Simulation summary

crystal & symmetry & system & theory & result & lab value \\
\hline
MnBi2S2Te2 & R3m & nanosheet, 1-layer & rev-vdW-DF2 & mean NN distance 2.816 Å; out-of-plane distance between the outermost atoms 10.23 Å; cell parameter a 4.104 Å & - \\
α-titanium(0001) & P63/mmc & 20.9 Å thick film & GGA-PBE & surface formation energy 1.95 J/m² & Ti (P63/mmc): mean surface energy 1.7 J/m² \\